Computed values

An ordered monolayer of the carboxylic acid C13H23F3O2 (R-COOH → RCOO* + H*, R = 12,12,12-trifluorododecyl, H* on a surface anion) on bare rutile SnO2(110) was studied in rev-vdW-DF2 (remark: this kind of calculation missed its lab check; sensitive to the slab's thickness; at one density or more, not every molecule is bonded to the surface; at one density or more, protons moved, so the layer isn't quite the equation's product), where its optimal packing density among 2.33, 3.11 and 4.66 (lowest energy per molecule) equals 2.33 molecules/nm². Within r2SCAN+rVV10 on rev-vdW-DF2 geometries, an ordered monolayer of the thiol C7H8S (R-SH → RS* + H*, R = benzyl, H* on a surface anion) on bare monoclinic WO3(001) (remark: this kind of calculation missed its lab check; at one density or more, protons moved, so the layer isn't quite the equation's product) is found to have a coverage Γ with the lowest energy per adsorbed molecule (1.84 or 3.69) of 3.69 molecules/nm². An ordered monolayer of the thiol C11H22S (R-SH → RS* + H*, R = undec-10-enyl, H* on a surface anion) on clean (-111) surface of monoclinic ZrO2 was studied in rev-vdW-DF2 (remark: this kind of calculation missed its lab check; at one density or more, protons moved, so the layer isn't quite the equation's product), where its coverage Γ with the lowest energy per adsorbed molecule (2.25 or 4.51) equals 2.25 molecules/nm². An ordered monolayer of the phosphonic acid C18H39O3P (R-PO(OH)2 → RPO3* + H2, R = octadecyl) on bare Ir(111) was studied in rev-vdW-DF2 (remark: this kind of calculation missed its lab check), where its optimal packing density among 3.93, 4.49 and 5.24 (lowest energy per molecule) equals 4.49 molecules/nm². An ordered monolayer of the carboxylic acid C9H18O2 (R-COOH → RCOO* + H*, R = octyl, H* on a surface anion) on bare La2O3(0001) in its hexagonal polymorph was studied in BEEF-vdW on rev-vdW-DF2 geometries (remark: this kind of calculation missed its lab check; at one density or more, includes a rearrangement of the surface), where its optimal packing density among 2.99, 3.74 and 4.99 (lowest energy per molecule) equals 2.99 molecules/nm². An ordered monolayer of the sulfonic acid C18H38O3S (R-SO3H → RSO3* + H*, R = octadecyl, H* on a surface anion) on bare GaN(10-10) was studied in optB88-vdW on rev-vdW-DF2 geometries (remark: this kind of calculation missed its lab check), where its optimal packing density among 2.43, 3.04 and 4.06 (lowest energy per molecule) equals 3.04 molecules/nm². Within optB88-vdW on rev-vdW-DF2 geometries, an ordered monolayer of the sulfonic acid C10H5F17O3S (R-SO3H → RSO3* + H*, R = 1H,1H,2H,2H-perfluorodecyl, H* on a surface anion) on bare Ga2O3(010) in its β phase (remark: this kind of calculation missed its lab check) is found to have a coverage Γ with the lowest energy per adsorbed molecule (1.46 or 2.91) of 1.46 molecules/nm². An ordered monolayer of the amine C18H39N (R-NH2 → RNH2*, R = octadecyl) on clean wurtzite ZnO(10-10) slab was studied in rev-vdW-DF2 (remark: this kind of calculation missed its lab check), where its optimal packing density among 2.98, 3.98 and 4.47 (lowest energy per molecule) equals 2.98 molecules/nm². An ordered monolayer of the phosphonic acid C11H26NO3P (R-PO(OH)2 → RPO3H* + ½ H2, R = 11-aminoundecyl) on clean Al(111) single-crystal surface was studied in optB88-vdW on rev-vdW-DF2 geometries (remark: this kind of calculation missed its lab check), where its optimal packing density among 3.63, 4.15 and 4.84 (lowest energy per molecule) equals 4.15 molecules/nm². An ordered monolayer of the amine C10H6F17N (R-NH2 → RNH2*, R = 1H,1H,2H,2H-perfluorodecyl) on clean Cu(110) single-crystal surface was studied in rev-vdW-DF2 (remark: this kind of calculation missed its lab check), where its optimal packing density among 2.79, 3.19 and 3.72 (lowest energy per molecule) equals 3.72 molecules/nm². Within r2SCAN+rVV10 on rev-vdW-DF2 geometries, an ordered monolayer of the alkyne C20H38 (R-C≡CH → RCC* + ½ H2, R = octadecyl) on adsorbate-free RuAl(110) (remark: this kind of calculation missed its lab check; r2SCAN+rVV10's magnetism here may be an artefact) is found to have an optimal packing density among 3.19, 3.99 and 5.32 (lowest energy per molecule) of 3.99 molecules/nm². An ordered monolayer of the thiol C12H26S (R-SH → RS* + ½ H2, R = dodecyl) on bare Ni(111) was studied in r2SCAN+rVV10 on rev-vdW-DF2 geometries (remark: this kind of calculation missed its lab check; at one density or more, not fully relaxed), where its optimal packing density among 3.85, 4.81 and 5.5 (lowest energy per molecule) equals 5.50 molecules/nm². Within BEEF-vdW on rev-vdW-DF2 geometries, an ordered monolayer of the phosphonic acid C6H2F5O3P (R-PO(OH)2 → RPO3H* + H*, R = pentafluorophenyl, H* on a surface anion) on clean (001) surface of monoclinic HfO2 (remark: this kind of calculation missed its lab check; at one density or more, protons moved, so the layer isn't quite the equation's product; at one density or more, includes a rearrangement of the surface; at one density or more, the reference surface relaxed to a lower form) is found to have an optimal packing density among 1.9, 2.53 and 3.79 (lowest energy per molecule) of 1.90 molecules/nm². An ordered monolayer of the carboxylic acid C3H6O2 (R-COOH → RCOO* + H*, R = ethyl, H* on a surface anion) on adsorbate-free AlN(10-10) was studied in rev-vdW-DF2 (remark: this kind of calculation missed its lab check), where its optimal packing density among 2.59, 3.24 and 4.32 (lowest energy per molecule) equals 2.59 molecules/nm². An ordered monolayer of the alkyne C12H5F17 (Ge-H* + R-C≡CH → Ge-CH=CHR*, R = 1H,1H,2H,2H-perfluorodecyl) on (111)-oriented germanium passivated with one hydrogen atom on each topmost atom was studied in r2SCAN+rVV10 on rev-vdW-DF2 geometries (remark: this kind of calculation missed its lab check), where its optimal packing density among 2.41, 2.89 and 3.61 (lowest energy per molecule) equals 2.89 molecules/nm². An ordered monolayer of the alcohol C10H5F17O (R-OH → RO* + H*, R = 1H,1H,2H,2H-perfluorodecyl, H* on a surface anion) on bare tetragonal SrTiO3(001), SrO-ended was studied in BEEF-vdW on rev-vdW-DF2 geometries (remark: this kind of calculation missed its lab check), where its optimal packing density among 1.65, 2.2 and 3.3 (lowest energy per molecule) equals 1.65 molecules/nm².